Computed values

Crystal, System, Functional, Remark, Minimum bond distance r_min(O–O) [Å], Length of the longest oxygen–oxygen bond [Å], Height above the topmost non-hydrogen atom of the adsorbate-free surface [Å]
"SiO2(101) (α-cristobalite, single SiOH: 4.9 nm⁻²)", "O atom (in C4H12NO3Si; bonded to 2 O) of the adsorbed product of the step O-SiMe2(NMe2)* + O3 → O-SiMe(NMe2)(CH2-OOOH)* (earlier: SiMe2(NMe2)2 binds at O-H and loses NMe2 as HNMe2), surface concentration Γ = 0.61 nm⁻²", r2SCAN+rVV10, the product may have lower forms, 1.40, 1.48, 1.9